Simulation summary

r2SCAN run on BaSeAsPO8 (space group Cm, #8) finished: average distance between P and its 4 nearest neighbours = 1.544 Å, average distance between As and its 4 nearest neighbours = 1.702 Å
LDA run on Au16Al7Ge (space group P4/mmm), far pair (remark: doubtful: it includes the strain energy of another functional's geometry) finished: pair interaction energy E_int (negative values indicate attraction) = 0.042 eV
LDA run on Mo4MgAl19 (space group C2, #5), far configuration finished: electronic DOS in a window of about ±0.4 eV centered on the Fermi energy = 0.237 states/eV per atom
PBEsol run on Zr4PtCu, (100) slab, ca. 10 Å thick, outermost zirconium exchanged for hafnium finished: mean nearest-neighbour (NN) spacing = 2.692 Å, vertical distance between the top and bottom atoms = 8.060 Å, nearest-neighbor distance between a substituted site and the rest of the film = 2.628 Å